Simulation summary

Crystal, Space group, Theory, Result
Hf4RhCu3, #47, r2SCAN, Hf-5d N(EF) per eV per Hf atom 1.16; Rh-4d N(EF) per eV per Rh atom 0.32; Cu-3d N(EF) per eV per Cu atom 0.20
Y2ZnO4, #12, r2SCAN, modulus of rigidity 59.4 GPa; E 155 GPa; Poisson's ratio σ 0.30; density 5.18 g/cc; bulk modulus 123 GPa; universal anisotropy factor AU 0.80